Calculated properties

Compound  Theory  Remark  Result
amorphous 57.9HfO2-16.4Al2O3-9.4La2O3-16.4ZrO2 (mol%)  r²SCAN+rVV10  a learned potential made the glass  mass density ρm 7.095 g/cc; modulus of elasticity in tension 142 GPa; average coordination number of the cations 6.07; average distance between bonded atoms 2.128 Å; formation energy -3.62 eV atom⁻¹
amorphous Ti62Zn38  r2SCAN meta-GGA  a learned potential made the glass  mass density ρm 5.641 g/cc; mean coordination number 12.2; average distance between bonded atoms 2.826 Å; formation energy -0.0295 eV atom⁻¹
Ga0.11Te0.05Se0.84 glass  r²SCAN+rVV10  a learned potential made the glass  mass density ρm 4.404 g/cc; modulus of elasticity in tension 14.7 GPa; mean coordination number 2.31; average distance between bonded atoms 2.404 Å; formation energy -0.0833 eV atom⁻¹
Si0.66Al0.28Ca0.06O1.8 glass  r²SCAN+rVV10  a learned potential made the glass  mass density ρm 2.371 g/cc; modulus of elasticity in tension 71.3 GPa; average coordination number of the cations 4.14; average distance between bonded atoms 1.728 Å; formation energy -3.03 eV atom⁻¹
amorphous Fe43Co40B17  r2SCAN meta-GGA  a learned potential made the glass  mass density ρm 7.878 g/cc; mean coordination number 12.4; average distance between bonded atoms 2.462 Å; formation energy 0.0133 eV atom⁻¹
As0.12Se0.88 glass  r²SCAN+rVV10  a learned potential made the glass  mass density ρm 4.247 g/cc; modulus of elasticity in tension 12.1 GPa; mean coordination number 2.11; average distance between bonded atoms 2.381 Å; formation energy 0.0611 eV atom⁻¹
amorphous 55Al2O3-37.2SiO2-7.8HfO2 (mol%)  r²SCAN+rVV10  a learned potential made the glass  mass density ρm 3.299 g/cc; modulus of elasticity in tension 126 GPa; average coordination number of the cations 4.50; average distance between bonded atoms 1.792 Å; formation energy -3.15 eV atom⁻¹
amorphous Zr60Si30Ti10 oxide  r²SCAN+rVV10  a learned potential made the glass  mass density ρm 4.357 g/cc; modulus of elasticity in tension 113 GPa; average coordination number of the cations 5.56; average distance between bonded atoms 2.002 Å; formation energy -3.39 eV atom⁻¹
Fe0.57B0.25P0.18 glass  r2SCAN meta-GGA  a learned potential made the glass  mass density ρm 6.464 g/cc; mean coordination number 10.8; average distance between bonded atoms 2.384 Å; formation energy -0.0640 eV atom⁻¹
HfSiAlOxNy glass (Hf:Si:Al = 59:22:19, O:N = 74:26)  r²SCAN+rVV10  a learned potential made the glass  mass density ρm 7.284 g/cc; modulus of elasticity in tension 152 GPa; average coordination number of the cations 5.38; average distance between bonded atoms 2.008 Å; formation energy -2.91 eV atom⁻¹
AlLaHfOxNy glass (Al:La:Hf = 56:30:14, O:N = 87:13)  r²SCAN+rVV10  a learned potential made the glass  mass density ρm 5.251 g/cc; modulus of elasticity in tension 112 GPa; average coordination number of the cations 5.21; average distance between bonded atoms 2.130 Å; formation energy -3.19 eV atom⁻¹
Ge0.41As0.28S0.31 glass  r²SCAN+rVV10  a learned potential made the glass  mass density ρm 4.190 g/cc; modulus of elasticity in tension 41.0 GPa; mean coordination number 3.11; average distance between bonded atoms 2.406 Å; formation energy -0.0522 eV atom⁻¹
Ta0.71Hf0.24Al0.05O2.33 glass  r²SCAN+rVV10  a learned potential made the glass  mass density ρm 7.849 g/cc; modulus of elasticity in tension 105 GPa; average coordination number of the cations 5.77; average distance between bonded atoms 1.995 Å; formation energy -3.18 eV atom⁻¹
amorphous As22Ge10Sb10Te58  r²SCAN+rVV10  a learned potential made the glass  mass density ρm 5.526 g/cc; modulus of elasticity in tension 21.8 GPa; mean coordination number 2.62; average distance between bonded atoms 2.706 Å; formation energy 0.0671 eV atom⁻¹
amorphous Al66Si34 oxynitride with 16% N  r²SCAN+rVV10  a learned potential made the glass  mass density ρm 2.937 g/cc; modulus of elasticity in tension 146 GPa; average coordination number of the cations 4.32; average distance between bonded atoms 1.775 Å; formation energy -2.76 eV atom⁻¹
glassy Ta0.76B0.24  r2SCAN meta-GGA  a learned potential made the glass  mass density ρm 14.96 g/cc; mean coordination number 11.9; average distance between bonded atoms 2.805 Å; formation energy -0.104 eV atom⁻¹
SiCaOxNy glass (Si:Ca = 91:9, O:N = 61:39)  r²SCAN+rVV10  a learned potential made the glass  mass density ρm 2.690 g/cc; modulus of elasticity in tension 135 GPa; average coordination number of the cations 4.19; average distance between bonded atoms 1.782 Å; formation energy -2.18 eV atom⁻¹
amorphous Si40Al31Hf29 oxynitride with 13% N  r²SCAN+rVV10  a learned potential made the glass  mass density ρm 4.832 g/cc; modulus of elasticity in tension 120 GPa; average coordination number of the cations 4.73; average distance between bonded atoms 1.870 Å; formation energy -2.95 eV atom⁻¹
amorphous Ge33Se53Te14  r²SCAN+rVV10  a learned potential made the glass  mass density ρm 4.499 g/cc; modulus of elasticity in tension 17.7 GPa; mean coordination number 2.65; average distance between bonded atoms 2.434 Å; formation energy -0.152 eV atom⁻¹
In0.11Te0.89 glass  r²SCAN+rVV10  a learned potential made the glass  mass density ρm 5.726 g/cc; modulus of elasticity in tension 19.6 GPa; mean coordination number 2.62; average distance between bonded atoms 2.866 Å; formation energy 0.00821 eV atom⁻¹
Ge0.22As0.24Sb0.22Te0.32 glass  r²SCAN+rVV10  a learned potential made the glass  mass density ρm 5.576 g/cc; modulus of elasticity in tension 29.1 GPa; mean coordination number 2.95; average distance between bonded atoms 2.675 Å; formation energy 0.0751 eV atom⁻¹
YAlZrHfOxNy glass (Y:Al:Zr:Hf = 70:11:10:9, O:N = 88:12)  r²SCAN+rVV10  a learned potential made the glass  mass density ρm 5.398 g/cc; modulus of elasticity in tension 115 GPa; average coordination number of the cations 5.86; average distance between bonded atoms 2.226 Å; formation energy -3.46 eV atom⁻¹
amorphous Si65Ba35 oxynitride with 33% N  r²SCAN+rVV10  a learned potential made the glass  mass density ρm 3.887 g/cc; modulus of elasticity in tension 69.6 GPa; average coordination number of the cations 5.23; average distance between bonded atoms 2.266 Å; formation energy -2.47 eV atom⁻¹
Al0.7Nb0.24La0.06O1.74 glass  r²SCAN+rVV10  a learned potential made the glass  mass density ρm 3.900 g/cc; modulus of elasticity in tension 115 GPa; average coordination number of the cations 5.01; average distance between bonded atoms 1.919 Å; formation energy -3.15 eV atom⁻¹